{"formula": "amorphous Si3N4", "case": "reaction Si-N + HCl → Si-Cl + H-N of one molecule with one Si-N bond, at one 1.8 Å bond picked as typical, with the attacked Si bonded to 4 N, and the leaving N to 3 Si at angles of 100° and 135° to the bond, before the molecule comes", "xc": "r2SCAN+rVV10", "remark": "a learned potential made the glass", "Bader charge on Si at the site of attack [e]": 3.03, "partial charge (Bader) on the leaving N [e]": -2.29}
{"formula": "Mg-W co-doped m-ZrO2 (P21/c), 3.12 cat% Mg and 3.12 cat% W", "case": "fully relaxed, single Zr30MgWO64 SQS", "xc": "r2SCAN+rVV10", "crystallographic density [g/cm^3]": 5.915, "effective frequency of the polar lattice vibrations [cm^-1]": 345}
{"formula": "amorphous MoO3 with 4.1 OH per nm² (a model of molybdenum's native oxide)", "case": "reaction [C6H6N]* + MoCl5 → Cl* + [C6H6N]MoCl4 at a full inhibitor layer of aniline (bound by aniline + OH* → C6H6N* + H2O; 2.7 per nm²), 1.46 nm² cell", "xc": "HSE06-D3(BJ)//r2SCAN+rVV10", "remark": "not checked against measurements; a structure isn't fully relaxed; one patch of a glass that a learned potential made", "ΔE_r for non-interacting reactants going to non-interacting products [eV]": 0.17}
{"formula": "the reaction CCHCHCO* → CCHCHC* + O* on Rh(111) precovered with 6.0 O per nm²", "case": "1.01 nm² cell", "xc": "rev-vdW-DF2", "remark": "the layer rearranges into a higher form than its reference, and a lower one may exist", "transition-state C–O bond length for the bond being broken [Å]": 1.91, "rigid-slab imaginary frequency at the first-order saddle point, given as a positive number [cm^-1]": 423, "q_ads(TS), net Bader charge [e]": -0.97, "zero-point energy correction to the forward activation energy [eV]": -0.08}
{"formula": "gas-phase protolysis Cu(acac)2 + N2H4 → Cu(NH2NH)(acac) + Hacac", "case": "Hacac: acetylacetone (enol), acac: acetylacetonate", "xc": "transition-state theory with Eckart tunneling on ωB97M-V//ωB97X-D3(BJ)", "remark": "this method missed its lab check on rates", "decadic logarithm of the fraction of reactive collisions in the infinite-pressure limit at 100 °C": -12.5, "decadic logarithm of the fraction of reactive collisions in the infinite-pressure limit at 200 °C": -10.9, "decadic logarithm of the fraction of reactive collisions in the infinite-pressure limit at 300 °C": -9.8, "decadic logarithm of the fraction of reactive collisions in the infinite-pressure limit at 400 °C": -9.0}
{"formula": "hexagonal germanium dioxide", "case": "germanium-site yttrium (Y_Ge), optimal growth conditions for doping, Y at -8.78 eV and Ge at -3.08 eV on a chemical-potential scale where the pure elements are 0", "xc": "r2SCAN with HSE06 band edges", "remark": "not converged with the cell's size; not checked against measurements", "formation energy (charge +3, Fermi level at VBM) [eV]": -0.56, "formation energy (charge +2, Fermi level at VBM) [eV]": 1.71, "formation energy (charge +1, Fermi level at VBM) [eV]": 2.28, "formation energy (charge -1, Fermi level at VBM) [eV]": 6.17, "defect formation energy at mid-gap [eV]": 3.43}
{"formula": "monoclinic IGZO", "sg": "P2/m", "case": "gallium-site aluminum (Al_Ga), Ga/Zn row ordering, q = 0, point group Cs", "xc": "HSE06 at r2SCAN's lattice", "⟨d(Al–O)⟩ over 3 O neighbors of the defect Al [Å]": 1.818}
{"formula": "IrCp(CO) adsorbed on Ir(211)", "xc": "optB88-vdW//rev-vdW-DF2", "remark": "the same calculation in rev-vdW-DF2 missed its lab check", "ΔE_form (ref. Ir(s), CH4(g), H2O(g), H2(g)) [eV]": 4.47}
{"formula": "c-indium oxide", "case": "indium-site nickel (Ni_In), charge 0, spin 1/2, on the In site with 6 O at a mean 2.18 Å, about Ci symmetry, nucleus: O with 3 In at 2.11 to 2.17 Å and 1 Ni at 2.18 Å, 2.18 Å from the atom with the most spin, mean of 2 alike", "xc": "HSE06 hybrid DFT", "¹⁷O HFC principal value A_ii (lowest in magnitude) [MHz]": -35.9, "¹⁷O principal hyperfine coupling constant (middle by magnitude) [MHz]": -36.0, "principal component of A(¹⁷O) with the largest absolute value [MHz]": -73.5, "A_iso^core(¹⁷O) [MHz]": 9.87}
{"formula": "Si(100)-(2×1), with one H on each dimer atom", "case": "reaction AcOH → C2H4O2* (in which the surface's Si-Si bond parts; AcOH = acetic acid), 1.18 nm² cell", "xc": "r2SCAN+rVV10", "remark": "not checked against measurements", "energy of the adsorbed products relative to the separated reactants, with surface annealing [eV]": -0.66}
{"formula": "Pca2₁ Hf0.5Zr0.5O2 with 6.25% Ce on the cation sites", "case": "(001) film, 0% biaxial strain, Hf15Zr15Ce2O64 SQS cell, single domain, axis 1 = long axis, axis 3 ∥ P (fluorite reference)", "xc": "r2SCAN+rVV10", "remark": "not checked against measurements", "elastic stiffness coefficient c44 (Voigt notation) [GPa]": 90, "elastic stiffness coefficient c55 (Voigt notation) [GPa]": 89, "elastic stiffness coefficient c66 (Voigt notation) [GPa]": 126}
{"formula": "perovskite CaTiO3:Y,Al (6 Y_Ca + 6 Al_Ti per 8 f.u.)", "case": "stress-free crystal modeled by one SQS with Pm symmetry, pseudocubic lattice constants a ≤ b ≤ c", "xc": "DFT (PBEsol)", "remark": "the same calculation in r2SCAN+rVV10 missed its lab check; the perovskite cell's tilts and polarity may come from its cation order", "soft-mode wavenumber along a [cm^-1]": 202, "polar soft-mode frequency ω_SM along b [cm^-1]": 222, "soft-mode frequency (E ∥ c) [cm^-1]": 236, "relative weight of the soft mode in the phonon part of the permittivity (E ∥ a)": 0.33, "soft-mode fraction of the ionic dielectric constant along b": 0.13, "relative contribution of the soft mode to the lattice dielectric constant along c": 0.13}
{"formula": "bare rutile SnO2(110)", "case": "reaction Sn* + NbF5(g) → [1 Nb in Sn's place, with 1 F adsorbed]* + SnF4(g) at a top Sn atom (originally bonded to 5 O), 1.29 nm² cell", "xc": "r2SCAN+rVV10", "remark": "not checked against measurements; sensitive to the slab's thickness", "ΔE_rxn of the conversion [eV]": 0.75}
{"formula": "Si–N bond-breaking reaction of Si(NH2)3-NH2 (a cluster representing silicon nitride) with HF and H3PO4 in water", "case": "3 extra explicit H2O, [preassociated etchant] = 1 M, associative alternative to the lowest-energy path found", "xc": "ωB97M-V/SMD//B3LYP-D4", "remark": "this method missed its lab check; ωB97M-V's Si-N barriers are far below those from measured etch rates", "Gibbs free energy of activation ΔG‡ at 25 °C for the greatest climb from the reactants or any previously reached minimum [kJ/mol]": 108.0}
{"formula": "low quartz (silica)", "case": "phosphorus-hydrogen pair (P_Si–H_i), charge -1, spin 1/2, about C1 symmetry, nucleus: Si with 4 O at 1.59 to 1.63 Å, 2.97 Å from the atom with the most spin", "xc": "r2SCAN on HSE06 geometries", "remark": "this charge is never the stable one", "spin-up minus spin-down electron count in the atom's Voronoi cell [electrons]": 0.009}
{"formula": "gas-phase reaction MeCpH → cyclo[C(CH2)CHCHCHCH] + H2", "case": "MeCpH: 1-methylcyclopentadiene", "xc": "ωB97M(2)//PBE0-D3(BJ)", "remark": "not checked against measurements", "molar reaction enthalpy at 298 K [kJ/mol]": 124.5}